{"formula": "Sc4O5", "sg": "I4/m", "xc": "r²SCAN", "mean Bader charge on scandium atoms [e]": 1.84, "mean Bader charge on oxygen atoms [e]": -1.47}
{"formula": "ZnAu2Ag2", "sg": "Cmc21", "xc": "r²SCAN", "mean Bader charge on silver atoms [e]": 0.14, "mean Bader charge on gold atoms [e]": -0.42, "mean Bader charge on zinc atoms [e]": 0.55}
{"formula": "Ga2Ca5Sb", "sg": "I4/mcm", "xc": "r²SCAN", "mean Bader charge on calcium atoms [e]": 1.29, "mean Bader charge on gallium atoms [e]": -2.03, "mean Bader charge on antimony atoms [e]": -2.38}
{"formula": "Fe3Cr2SbP6O24", "sg": "P1", "xc": "r2SCAN+U", "mean Bader charge on iron atoms [e]": 2.06, "mean Bader charge on chromium atoms [e]": 1.61, "mean Bader charge on antimony atoms [e]": 3.24, "mean Bader charge on phosphorus atoms [e]": 3.90, "mean Bader charge on oxygen atoms [e]": -1.50}
{"formula": "Au2PtBa2", "sg": "C2/m", "xc": "r²SCAN", "mean Bader charge on barium atoms [e]": 1.32, "mean Bader charge on platinum atoms [e]": -0.98, "mean Bader charge on gold atoms [e]": -0.83}
{"formula": "Bi25O38", "sg": "P1", "xc": "r²SCAN", "mean Bader charge on bismuth atoms [e]": 1.87, "mean Bader charge on oxygen atoms [e]": -1.23}
{"formula": "HfK4Sb2F14", "sg": "P-1", "xc": "r²SCAN", "mean Bader charge on potassium atoms [e]": 0.91, "mean Bader charge on hafnium atoms [e]": 2.89, "mean Bader charge on antimony atoms [e]": 2.22, "mean Bader charge on fluorine atoms [e]": -0.78}
{"formula": "AuCu2Y3", "sg": "P-3m1", "xc": "r²SCAN", "mean Bader charge on yttrium atoms [e]": 1.59, "mean Bader charge on copper atoms [e]": -1.37, "mean Bader charge on gold atoms [e]": -2.03}
{"formula": "GaCu3", "sg": "Imm2", "xc": "r²SCAN", "mean Bader charge on copper atoms [e]": -0.07, "mean Bader charge on gallium atoms [e]": 0.20}
{"formula": "Te3SeO8", "sg": "P-1", "xc": "r2SCAN+rVV10", "mean Bader charge on tellurium atoms [e]": 2.50, "mean Bader charge on selenium atoms [e]": 2.07, "mean Bader charge on oxygen atoms [e]": -1.20}
{"formula": "C13H18N2O", "sg": "P21", "xc": "r2SCAN+rVV10", "mean Bader charge on carbon atoms [e]": 0.21, "mean Bader charge on hydrogen atoms [e]": 0.06, "mean Bader charge on oxygen atoms [e]": -1.27, "mean Bader charge on nitrogen atoms [e]": -1.22}
{"formula": "AlZn11Sr", "sg": "C2/m", "xc": "r²SCAN", "mean Bader charge on strontium atoms [e]": 1.28, "mean Bader charge on zinc atoms [e]": -0.19, "mean Bader charge on aluminum atoms [e]": 0.83}